Simulation summary

monoclinic Tl2Cu2ZrSe4 (#12) was studied in SevenNet-0 (machine-learned potential), where its lowest ω_opt(Γ) (< 0 if imaginary) equals 23.86 cm^-1.